According to r2SCAN ΔSCF on r2SCAN+rVV10 geometries, an O atom (bonded to H and C; donating an H bond to O) of intact adsorbed CF3COOH on dehydrated amorphous SiO2 with strained, exposed Si sites and 1.4 free OH/nm² (0.69 nm⁻² coverage) (remark: its lab check passed, but had no case like this; one small patch, and a learned potential made the glass; the surface is metastable, as it has a lower form; at best metastable, as a reacted form is lower) has an initial-state part of the O 1s shift (relative to the substrate's own line) of 2.84 eV.

According to DFT (PBEsol), C on Mg's site in MgO (Fm-3m) (charge -2, 2 unpaired electrons, C relaxed off the site, like an interstitial beside a vacancy) has a distance from C to O (the nearest O among the neighbors of C and of its starting site) of 1.35 Å, a stretching force constant between C and O (the nearest O among the neighbors of C and of its starting site) of 35.0 eV/Å², a distance from C to Mg (the 2 nearest Mg among the neighbors of C and of its starting site) of 2.09 Å, a stretching force constant between C and Mg (the 2 nearest Mg among the neighbors of C and of its starting site) of 7.2 eV/Å², a distance from C to O (the 2nd to 3rd nearest O among the neighbors of C and of its starting site) of 2.61 Å and a stretching force constant between C and O (the 2nd to 3rd nearest O among the neighbors of C and of its starting site) of 1.9 eV/Å².

At the scalar-relativistic r2SCAN level, the neon–niobium neutral-atom pair in isolation (lowest of the calculated electronic states) shows an energy of the next electron configuration found above the lowest (0.5 Å apart) of 0.20 eV, an energy of the next electron configuration found above the lowest (0.6 Å apart) of 0.88 eV, an energy of the next electron configuration found above the lowest (0.8 Å apart) of 0.55 eV, an energy of the next electron configuration found above the lowest (0.9 Å apart) of 0.14 eV, an energy of the next electron configuration found above the lowest (1 Å apart) of 0.76 eV and an energy of the next electron configuration found above the lowest (1.2 Å apart) of 0.32 eV.

At the ωB97M-V//PBE0-D3(BJ) level, the gas-phase reaction [Y(NEtMe)3]2 → 2 Y(NEtMe)3 (remark: not checked against measurements) shows a dissociation enthalpy at 298 K of 248.0 kJ/mol, a Gibbs energy of reaction at 298 K and 1 bar of 190 kJ/mol, a Gibbs energy of reaction at 500 K and 1 bar of 148 kJ/mol and a Gibbs energy of reaction at 700 K and 1 bar of 106 kJ/mol.

According to r2SCAN-D4//ωB97X-D3(BJ), the gas-phase dissociative electron attachment e⁻ + GaMe(nPr) → GaMe + nPr⁻ (remark: not checked against measurements) has a thermochemical threshold energy at 0 K of 1.44 eV.

At the ωB97M-V//r2SCAN+rVV10 level, adsorbed B2H6 on a fluorinated monoclinic ZrO2 (-111) surface carrying 18.0 F atoms per nm² (molecularly adsorbed at 0.75 per nm²) (remark: not checked against measurements; the surface is metastable, as it has a lower form) shows an adsorption energy (negative if bound) of -0.41 eV.

At the DFT-LDA level, Ruddlesden-Popper Sr3Ti2O7 with 2 La_Sr + 2 Sc_Ti in a supercell of 2 formula units (lowest arrangement found, stress-free, space group P-1, the ideal Ruddlesden-Popper cell's axes a ≤ b) (remark: the same calculation in PBEsol on the r2SCAN+rVV10 structure missed its lab check) shows an optical permittivity along a of 4.98, an optical permittivity along b of 5.04 and an optical permittivity along c of 4.97.

At the HISS level, N on O's site in amorphous In-Ga-Zn oxide (In:Ga:Zn = 1:1:2) (at an O site originally bonded to Ga at 1.92 Å, Zn at 1.94 Å, Zn at 2.03 Å, In at 2.20 Å) (remark: a learned potential made the glass; not checked against measurements, and a related check on crystals missed; a single hole may be bound too weakly; one site in one model) shows an effective correlation energy U of 0.05 eV.

At the LC-ωPBE-D3(BJ)/SMD//B3LYP-D4 level, the aqueous cleavage of the Sn-O bond of Sn(CH3)(OH)2-OSn(OH)2CH3 (a cluster model of a tin-oxo resist) by OH⁻ (1 M etchant, +3 explicit H2O, hydrolytic cleavage) (remark: this method missed its lab check; no saddle was found, so a constrained structure stands in for it; includes the metal's uptake of water; the metal may hold too few waters; forms with a further bridge, which can be much lower, were left out) shows a Gibbs energy of the transition state relative to the separated reactants (Sn-O breaks, 25 °C) of -21.8 kJ/mol.

According to r2SCAN+rVV10, the band of the antisymmetric Si-H stretch of SiH3 bonded to Si (one mode per cell) at the reacting site after the step SiH4(g) → SiH3* + H* (at the two atoms of one dimer (bare Si and bare Si)) on clean Si0.25Ge0.75(001)-2×1 (lateral cell size 2.5 nm²) (remark: the product may have lower forms) has a mean length of the stretching bonds of 1.486 Å and a Cartesian force constant between the bond's two atoms (along the bond) of 16.6 eV/Å².

At the DFT (PBEsol) level, wurtzite AlN with Zn on 8.33% of the cation sites and Si on 8.33% of the cation sites (stress-free, one quasi-random Al40Zn4Si4N48 cell) (remark: the same calculation in r2SCAN+rVV10 missed its lab check) shows an electromechanical coupling kt² of 6.4 %.

According to optB88-vdW//r2SCAN+rVV10, an inhibitor layer of butyltrihydroxysilane (bound by Si(nBu)(OH)3 + OH* → SiC4H11O3* + H2O) on amorphous HfO2 with 6.7×10¹⁴ OH/cm² (lateral cell area: 1.19 nm²) (remark: r2SCAN+rVV10 missed its lab check on layers' densities and losses; one patch of a glass that a learned potential made; sensitive to the site; some protons have moved) has a reaction energy per added molecule (from 0 to 0.8 per nm²) of -1.45 eV, a reaction energy per added molecule (from 0.8 to 1.7 per nm²) of -1.37 eV, a reaction energy per added molecule (from 1.7 to 2.5 per nm²) of -1.04 eV, a reaction energy per added molecule (from 2.5 to 3.3 per nm²) of -1.06 eV, a reaction energy per added molecule (from 3.3 to 4.2 per nm²) of -0.66 eV and a reaction energy per added molecule (from 4.2 to 5 per nm²) of -0.11 eV.